Calculated properties

At the LAK on r2SCAN geometries level, an O atom (bonded to 2 Ga and 2 Zn; to 2 Ga and 1 Zn without the defect; 2.58 Å from the defect) at an O vacancy holding two H (charge +2; as one H on metal and a hydroxyl; the missing O was bonded to 2 Ga and 1 Zn; nearest metals Ga at 1.7 Å, Zn at 2.1 Å, Ga at 2.9 Å, Ga at 3.1 Å and Zn at 3.3 Å) in amorphous In-Ga-Zn oxide (In:Ga:Zn = 1:2:1) (remark: such values missed their lab check; a learned potential made the glass; includes a lasting rearrangement of the glass; the sign means little, as η is near 1) shows a ¹⁷O quadrupolar coupling constant C_Q of 3.30 MHz.

According to LAK on r2SCAN geometries, an O atom (bonded to 3 Ga at 1.85 to 1.93 Å) in amorphous Ga-Zn oxide (Ga:Zn = 5:1) (defect-free, quenched sample 7) (remark: such values missed their lab check; a learned potential made the glass) has a ¹⁷O quadrupolar coupling constant C_Q of 4.71 MHz.

According to LAK on r2SCAN geometries, an O atom (bonded to 2 In and 1 Ga at 1.85 to 2.22 Å) in amorphous In-Ga-O with In:Ga = 1:1 (sample 8, generated by quenching, no defect introduced) (remark: such values missed their lab check; a learned potential made the glass) has a ¹⁷O quadrupolar coupling constant C_Q of 4.14 MHz.

At the HSE06 on r2SCAN geometries level, an O atom (bonded to 2 Ga and 1 Zn; 3.22 Å from the defect) at interstitial H (charge +1; as a hydroxyl; nearest metals Ga at 2.3 Å, Zn at 2.5 Å, Zn at 2.5 Å, Ga at 2.9 Å and Ga at 3.1 Å) in amorphous Ga-Zn-O with Ga:Zn = 2:1 (remark: such values missed their lab check; a learned potential made the glass) shows a ¹⁷O quadrupolar coupling constant C_Q of 5.88 MHz.

According to HSE06 on r2SCAN geometries, an O atom (bonded to 2 In and 1 Zn; to 2 In, 1 Ga and 1 Zn without the defect; 3.11 Å from the defect) at interstitial H (charge -1; as H on metal; nearest metals Ga at 1.6 Å, Ga at 1.9 Å, Zn at 3.1 Å, In at 3.1 Å and Ga at 3.4 Å) in a-In–Ga–Zn–O with cation ratio In:Ga:Zn = 2:1:2 (remark: such values missed their lab check; a learned potential made the glass; usually not the lowest form at this charge; includes a lasting rearrangement of the glass) has a ¹⁷O quadrupolar coupling constant C_Q of 5.03 MHz.

At the r2SCAN level, an O atom (bonded to 2 In and 1 Ga; 3.56 Å from the defect) at an O vacancy (charge +2; the missing O was bonded to 2 In and 1 Ga; nearest metals In at 2.1 Å, Ga at 2.2 Å, In at 2.5 Å, In at 2.9 Å and In at 3.1 Å) in amorphous In-Ga-O with In:Ga = 1:2 (remark: such values missed their lab check; a learned potential made the glass; includes a lasting rearrangement of the glass) shows a ¹⁷O quadrupolar coupling constant C_Q of 5.50 MHz and an electric field gradient asymmetry parameter of 0.18.

At the r2SCAN level, an O atom (bonded to 3 In; 3.77 Å from the defect) at an O vacancy (charge 0; the missing O was bonded to 3 In; nearest metals In at 1.8 Å, In at 1.9 Å, In at 2.4 Å, Zn at 3.0 Å and In at 3.8 Å) in amorphous In-Zn-O with In:Zn = 5:1 (remark: such values missed their lab check; a learned potential made the glass) shows a ¹⁷O quadrupolar coupling constant C_Q of 4.28 MHz and an electric field gradient asymmetry parameter of 0.51.

At the r2SCAN with semicore states level, an O atom (bonded to 2 In and 1 Ga at 1.89 to 2.24 Å) in a-In–Ga–Zn–O with cation ratio In:Ga:Zn = 4:1:1 (sample 5, generated by quenching, no defect introduced) (remark: such values missed their lab check; a learned potential made the glass) shows a ¹⁷O quadrupolar coupling constant C_Q of 4.85 MHz.